Calculated properties

[ωB97X-D3(BJ)] transition state of the gas-phase oxidative addition Ir(MeCp) + H2S → IrH(MeCp)(SH), singlet path: interatomic distance R(S-H) of the cleaving bond = 1.40 Å, S-H Mayer bond order (breaking bond) = 0.82, length of the developing iridium–sulfur bond = 2.22 Å, BO_Mayer(Ir–S) of the forming bond = 1.01, length of the developing iridium–hydrogen bond = 2.15 Å, BO_Mayer(Ir–H) of the forming bond = 0.15